rhombohedral Al2Ga3P5 [R3m] | DFT-PBEsol | calculated direct band gap: 1.648 eV